DFT results

HSE06 hybrid DFT gives Al-site Hf (HfAl) in chalcopyrite AlCuS2 (1/10 substitution) a lattice constant a of 5.339 Å, a lattice constant c of 10.63 Å, a mean distance from the doped site to its 4 nearest neighbours of 2.448 Å and a change in volume per atom of 1.437 %.
r²SCAN+D3(BJ) gives SnHfTe4 in No. 36 a lattice constant a of 4.064 Å, a lattice constant b of 16.37 Å and a lattice constant c of 11.43 Å.
r2SCAN meta-GGA predicts that Rh14FeV in No. 123 has a lattice constant a of 5.369 Å and a lattice constant c of 7.547 Å.
r2SCAN meta-GGA predicts that Na-site W (WNa) (6-fold site) in Sn3AuNa2 in No. 194 (1/8 substitution) has a lattice constant a of 9.737 Å, a lattice constant c of 7.617 Å, a mean distance from the doped site to its 6 nearest neighbours of 2.830 Å and a change in volume per atom of 0.860 %.
r2SCAN meta-GGA predicts that Ge substituting for As in Rb2NaAs in P63/mmc (1 in 8) has a lattice constant a of 5.470 Å, a lattice constant c of 11.21 Å, a mean distance from the doped site to its 3 nearest neighbours of 3.220 Å and a change in volume per atom of 1.143 %.
r2SCAN meta-GGA predicts that Zn-site In (InZn) in MnZnCa3O6 in No. 167 (1/4 substitution) (remark: not the ground state) has a lattice constant a of 9.122 Å, a lattice constant c of 10.66 Å, a mean distance from the doped site to its 6 nearest neighbours of 2.175 Å and a change in volume per atom of 1.043 %.
r2SCAN meta-GGA predicts that Cu-site Hg (HgCu) in stannite-type SnCoCu2Se4 (1/8 substitution) has a lattice constant a of 5.712 Å, a lattice constant c of 11.38 Å, a mean distance from the doped site to its 4 nearest neighbours of 2.648 Å and a change in volume per atom of 2.723 %.
HSE06 hybrid DFT gives Ti-site Cr (CrTi) in geikielite (TiMgO3) in No. 148 (1/8 substitution) a lattice constant a of 5.030 Å, a lattice constant c of 13.85 Å, a mean distance from the doped site to its 6 nearest neighbours of 1.927 Å and a change in volume per atom of -0.650 %.
HSE06 hybrid DFT gives Cd substituting for Ag in Ag2HgO4 in I41/a (1 in 8) a lattice constant a of 6.071 Å, a lattice constant c of 9.853 Å, a mean distance from the doped site to its 4 nearest neighbours of 2.135 Å and a change in volume per atom of 1.262 %.
r2SCAN meta-GGA gives Al16RhNi15 in No. 225 a lattice constant a of 11.49 Å.
r2SCAN meta-GGA gives Ni-site Fe (FeNi) (12-fold site) in Ni4GeSi in No. 99 (1/16 substitution) a lattice constant a of 3.445 Å, a lattice constant c of 5.910 Å, a mean distance from the doped site to its 12 nearest neighbours of 2.502 Å and a change in volume per atom of 0.139 %.
GGA-PBEsol predicts that Au substituting for Co (next to 6 Co and 6 Ru) in Ru2IrCo2 in R3m (7.14% Au) has a lattice constant a of 2.629 Å, a lattice constant c of 31.59 Å, a mean distance from the doped site to its 12 nearest neighbours of 2.692 Å and a change in volume per atom of 1.493 %.